First-principles data

Ni14BeGe5 (nickel beryllium germanide) [P4/nmm, No. 129], (103) slab, no spin by r2SCAN => specific surface energy 1.75 J/m^2